[DFT-LDA] P21/c ZrO₂ with 3.12% of the cations replaced by Si and 3.12% by Ce, zero stress, one Zr₃₀SiCeO₆₄ special quasirandom structure (SQS) (remark: not checked against measurements): energy relative to the polar Pca21 phase = -27.6 meV per formula unit
[GGA-PBEsol] rutile TiO₂–HfO₂ with (100) superlattice ordering, alternating 7 and 1 cation layers, zero stress, space group P2, axes of the ideal rutile cell (remark: the same calculation in PBEsol on the r2SCAN+rVV10 structure missed its lab check; the rutile cell can't hold a distortion that may lower it): optical permittivity along a = 6.86, optical permittivity along b = 6.93, optical permittivity along c = 7.94
[HSE06 on r2SCAN geometries] amorphous indium zinc oxide with an atomic In:Zn ratio of 2:1, O atom (bonded to 2 In and 2 Zn; 3.52 Å from the defect) at an O vacancy holding one H (charge -1; as H on metal; the missing O was bonded to 2 In and 1 Zn; nearest metals In at 1.4 Å, In at 2.0 Å, Zn at 3.1 Å, Zn at 3.2 Å and In at 3.7 Å) (remark: such values missed their lab check; a learned potential made the glass; metals trap two of the electrons, and in HSE06 such forms are almost never as stable as charge +1; includes a lasting rearrangement of the glass; the sign means little, as η is near 1): quadrupole coupling C_Q of ¹⁷O = 2.10 MHz
[harmonic transition-state theory on optB88-vdW//rev-vdW-DF2] HCOOH* → HCO* + OH* on the Ru(0001) surface with 1.3 (Cp) nm⁻² preadsorbed, in-plane cell area 1.59 nm² (remark: the same calculation in rev-vdW-DF2 missed its lab check on clean surfaces' barriers; an adsorbed state may be short-lived): log10 of the backward rate constant in s⁻¹ (300 °C, per site at unit coverages) = 5.5
[HSE06 ΔSCF on r2SCAN+rVV10 geometries] HfO₂(001) (monoclinic, aminated, 3.8 bridging NH₂ + 3.8 bridging OH per nm²), O atom (bonded to C, and to Hf of the surface; accepting an H bond from O) of intact adsorbed acetylacetone (enol), adsorbed at an areal density of 0.95/nm² (remark: its lab check passed, but had no case like this; the surface is metastable, as it has a lower form; at best metastable, as a reacted form is lower): core-level O 1s binding energy (from the vacuum level of the adsorbate-free surface, calibrated to one measured line) = 536.85 eV, core-level O 1s binding-energy shift (relative to the substrate's own line) = 2.15 eV
[HSE] zinc-blende boron nitride, point defect Kᵢ (remark: a lower state may be missing; the carriers may be the host's own; a further charge may be stable; this method missed its lab check): only stable charge = 1 e
[rev-vdW-DF2] bilayer of SnSSe (Se-Sn-S from the bottom) on SnSSe (S-Sn-Se from the bottom) in AbC AcB stacking, sites labeled bottom to top, uppercase for anions and lowercase for cations (remark: not checked against measurements; sensitive to the choice of valence shells): interlayer spacing between the facing atomic planes = 2.993 Å
[HSE] wurtzite aluminum nitride, nearest-neighbor Nᵢ–Ga_Al pair, charge +2, spin 1/2, about C1 symmetry, nucleus: N with 1 N at 1.18 Å and 1 Al at 1.94 Å, part of the defect and with the most spin: principal ¹⁴N hyperfine value (smallest in size) = -11.1 MHz, principal ¹⁴N hyperfine value (middle in size) = -14.2 MHz, principal ¹⁴N hyperfine value (largest in size) = 85.1 MHz, core-polarization part of the isotropic ¹⁴N hyperfine coupling = -33.0 MHz
[HISS] wurtzite gallium nitride, nearest-neighbor V_N–Mn_Ga pair, total magnetic moment 4 μB for q = +1 and 5 μB for q = 0, metastable configuration at q = +1 (remark: the carrier changes its orbital on the way; from an extrapolated curve; such barriers missed their lab check, and real ones can be far lower): classical capture barrier from the configuration-coordinate curves (hole capture at charge 0) = 0.04 eV
[r²SCAN] monoclinic Ga₂O₃ (β phase, C2/m) with a substitutional B density of 6.3×10²⁰/cm³ (1.67% of the Ga lattice sites), periodic neutral impurity centers of C_1h symmetry, 4 O in the first coordination shell, pristine r2SCAN lattice vectors, non-SOC calculation (remark: not checked against measurements; another form is close in energy, and other methods may prefer it): shift on doping of the lowest level into which the valence band edge splits = -0.091 eV, spectral weight of the lowest level into which the valence band edge splits = 11 %, shift on doping of the second-lowest level into which the valence band edge splits = 0.008 eV, spectral weight of the second-lowest level into which the valence band edge splits = 77 %, shift on doping of the third-lowest level into which the valence band edge splits = 0.126 eV, spectral weight of the third-lowest level into which the valence band edge splits = 7 %
[rev-vdW-DF2] Ir(111) covered by a quarter monolayer of fcc-hollow O in a (2×2) structure, band of the C-H stretch of CH bonded to two C and Ir (the higher in wavenumber of 2 such; 4 modes per cell) at the reacting site after the step RuCp2 → Ru(C5H5)* + C5H5*, in-plane cell area of 1.0 nm² (remark: not checked against measurements; the product may have lower forms): infrared intensity (per cell, field normal to the surface) = 1.4 km/mol
[PBE0-D3(BJ) on r2SCAN+rVV10 geometries] Si-rich a-SiN:H with 13 at.% H (Si₅₂N₅₆H₁₆ model), one Ar atom, min.-energy site, 1 cell, d(center–nearest atom) = 2.11 Å in pristine glass, min. contact d(Ar···H) = 2.38 Å (remark: not checked against measurements; the glass is a bond-switching model): solution energy (from the free gas, negative if bound) = 0.26 eV
[r2SCAN+rVV10] perovskite-phase BaZrO₃ with 1 yttrium substituted for zirconium and 1 hydrogen interstitial for every 8 formula units, stress-free P1 structure, lowest-energy arrangement identified (remark: not checked against measurements): mean bond length of Ba = 2.937 Å, shortest bond of Ba = 2.687 Å, effective coordination number of Ba = 11.0, largest displacement of Ba from its ideal site = 0.12 Å, mean bond length of Zr = 2.106 Å, shortest bond of Zr = 1.962 Å
[ωB97M-V/SMD//B3LYP-D4 with 12 explicit outer waters] substitution of C₂H₄NO₂⁻ for H₂O in aqueous [Ti(H₂O)₆]³⁺ to form [Ti(C₂H₅NO₂)(OH)(H₂O)₄]²⁺, ligand, in any protonation state: glycinate (remark: this method missed its lab check; the method's mean absolute error on like measurements is 2.5 log units): log10 of the binding constant at 25 °C = 9.5, standard Gibbs energy of reaction at 25 °C = -54.1 kJ/mol
[r2SCAN ΔSCF on HSE06 geometries] bilayer model 2 of a-SiO₂ on top of a-InGaZnO₄, In atom (bonded to 5 O at 2.05 to 2.23 Å and 1 F at 2.20 Å; bonded to the added F; 2.6 Å into the amorphous InGaZnO4 from the interface) at an O vacancy with added F (charge +1; 3.5 Å into the amorphous InGaZnO4 from the interface) in a stack (remark: atoms' shifts narrowly missed their lab check; one small model of the interface): core-level In 3d binding-energy shift (relative to the same atom without the defect) = 0.70 eV
[r2SCAN on HSE06 geometries] HfZrO4 (space group Pc), La on Zr's site next to Si on Hf's site, polar orthorhombic phase, Hf and Zr in alternate (001) planes, charge 0, spin 1/2, about C1 symmetry, nucleus: O with 1 Si at 1.70 Å, 2 Zr at 2.27 to 2.41 Å and 1 Hf at 2.71 Å, 2.59 Å from the atom with the most spin (remark: a lower, rearranged state exists; in a test radical the isotropic part was over 25% off the all-electron value): isotropic ¹⁷O hyperfine coupling a = -4.85 MHz, axial ¹⁷O hyperfine coupling b (A∥ = a + 2b) = -4.27 MHz
[r2SCAN+rVV10] low-cristobalite SiO₂ (101) facet terminated by single silanols at 4.9/nm², C atom (in C3H9O4Si; bonded to 2 H, O and C) of the adsorbed product of the step O-SiHMe(OEt)* + O3 → O-SiMe(OEt)(OOOH)* (earlier: SiHMe(OEt)2 binds at O-H and loses OEt as EtOH), adsorbed at an areal density of 0.61/nm² (remark: the product may have lower forms): bond length C-H = 1.09 Å, bond length C-O = 1.45 Å, bond length C-C = 1.51 Å, height above the adsorbate-free surface's top heavy atom = 2.4 Å
[r2SCAN+rVV10 with HSE06 band edges] 2H-molybdenum ditelluride, point defect Sr_Mo, dopant-favourable growth limit, (Δμ_Sr, Δμ_Mo) = (-4.04, -0.92) eV with respect to the elements (remark: the defect may not keep this charge in a larger cell; not checked against measurements): formation energy with Fermi level at valence band top (charge +1) = 4.96 eV
[binary-encounter-Bethe (BEB) theory on Hartree-Fock orbitals with an ωB97M-V threshold] gaseous SbCl3(OMe2), name: trichloro(dimethyl ether)antimony (remark: not checked against measurements): total electron-impact ionization cross section at 70 eV = 20.0 Å², total electron-impact ionization cross section at 100 eV = 19.4 Å², total electron-impact ionization cross section at 200 eV = 15.2 Å², total electron-impact ionization cross section at 500 eV = 8.79 Å², total electron-impact ionization cross section at 1000 eV = 5.30 Å²
[r2SCAN+rVV10] InN(0001)-(2×2)-In_ad, clean surface, reaction PH3(g) → PH2* + H* (dissociative adsorption; PH2 goes to the In rest atom and H to the In adatom) at an adatom and the nearest rest atom (bare In and bare In), A = 1.30 nm² per surface cell (remark: this method missed its lab check on barriers; its electronic state is in doubt): transition-state energy (relative to the separated reactants) = -0.28 eV, reverse barrier = 1.06 eV
[rev-vdW-DF2] Al(CH₃)₃* on Al/Co-terminated CoAl(110) precovered with 6.6 Cl*/nm², in-plane cell area 0.91 nm² (remark: this method missed its lab check on clean surfaces): adsorption energy (negative if bound) = -0.48 eV
[PBEsol on HSE06 geometries] beta-gallium oxide, point defect Re_Ga, charge +3, spin 1/2, on the Ga site with 6 O at a mean 2.00 Å, about Cs symmetry, nucleus: Ga with 6 O at 1.89 to 2.16 Å, 3.17 Å from the atom with the most spin, mean of 2 alike: quadrupole coupling eQVzz/h of ⁶⁹Ga = 17.4 MHz, net spin on the atom (in its Voronoi cell) = 0.017 electrons
[HSE06 on r2SCAN geometries] amorphous In-Ga oxide (In:Ga = 1:2), O atom (bonded to 1 In and 2 Ga; 2.92 Å from the defect) at interstitial H (charge +1; as a hydroxyl; nearest metals Ga at 2.5 Å, In at 2.6 Å, Ga at 2.7 Å, Ga at 2.8 Å and In at 3.2 Å) (remark: such values missed their lab check; a learned potential made the glass): quadrupole coupling C_Q of ¹⁷O = 5.28 MHz
[r²SCAN] amorphous gallium zinc oxide with an atomic Ga:Zn ratio of 1:1, Zn atom (bonded to 4 O; 3.63 Å from the defect) at an O vacancy holding one H (charge -1; as H on metal; the missing O was bonded to 1 Ga and 3 Zn; nearest metals Ga at 1.8 Å, Zn at 2.6 Å, Zn at 2.6 Å, Zn at 2.7 Å and Ga at 2.8 Å) (remark: not checked against measurements; a learned potential made the glass; metals trap two of the electrons; includes a lasting rearrangement of the glass; without the cell's charged background, about 0.2 eV higher per unit of positive charge; with the core hole its sign may differ): initial-state Zn 1s binding-energy shift (relative to its element's mean in the defect-free film) = 0.07 eV, initial-state Zn 1s binding-energy shift (relative to the same atom without the defect) = 0.12 eV